First-principles data

Calculations on anti-Ruddlesden–Popper Ba4As2O (space group I4/mmm, no. 139) with r2SCAN+SOC (remark: The undoped crystal's own electrons and holes change the coefficient by 10 μV/K or more up to 10¹⁸ per cm³ at 900 K, and the second set's often at heavier doping and lower temperature too. Those values hang on the gap, and on giving electrons and holes the same relaxation time. r2SCAN usually makes a gap too narrow. HSE06 gives these bands a gap of 1.13 eV) yield an undoped thermopower at 600 K with ∇T along a of -272 μV/K, an undoped thermopower at 900 K with ∇T along a of -267 μV/K, a Seebeck tensor component Scc at 600 K without doping of -423 μV/K and a Seebeck tensor component Scc at 900 K without doping of -300 μV/K.
With HSE06+SOC, we obtain for Cu2CdSiSe4 (space group I-42m) an undoped thermopower at 900 K with ∇T along a of -533 μV/K and a Seebeck tensor component Scc at 900 K without doping of -529 μV/K.